Calculated properties

Q: What does r²SCAN give for monoclinic Sr2ScUS6 in P21/c, No. 14?
A: The electron effective mass along [001] is 2.0 m₀, the effective mass of electrons along the crystallographic b axis is 3.3 m₀ and the electron effective mass perpendicular to the bc plane is 46 m₀.

Task: estimate the r²SCAN result for monoclinic TlBa2PuO6 in C2/m, No. 12.
Answer: effective mass of electrons along the crystallographic b axis 1.8 m₀, electron effective mass at 3° from the a axis 4.1 m₀ and conduction-band effective mass at 3° from the normal to the (001) plane 9.2 m₀

Q: What does r²SCAN+U give for rhombohedral La2ZnMnO6 in R-3, No. 148?
A: The ab-plane effective electron mass is 1.2 m₀ and the electron effective mass along [001] is 2.3 m₀.

Q: What does r²SCAN give for tetragonal SrGeP2 in I-42d, No. 122?
A: The ab-plane effective electron mass is 0.42 m₀ and the electron effective mass along [001] is 0.48 m₀.

Q: What does r²SCAN+rVV10 give for Cs3AsSe4 in Pnma?
A: The effective mass of electrons along the crystallographic b axis is 0.60 m₀, the electron effective mass along [001] is 2.4 m₀ and the me*[100] is 2.8 m₀.

Q: What does r²SCAN give for K2Pd(SeO4)2 in P-1?
A: The electron effective mass at 2° from the a axis is 2.3 m₀ and the electron effective mass me* at 14° to [01−1] is 27 m₀.

Q: What does r²SCAN give for Sc2WO6 in P321?
A: The ab-plane effective electron mass is 2.7 m₀ and the electron effective mass along [001] is 1.7 m₀.

Task: estimate the r²SCAN+U result for tetragonal FeAuO4 in I41md, No. 109.
Answer: ab-plane effective electron mass 0.56 m₀ and electron effective mass along [001] 1.0 m₀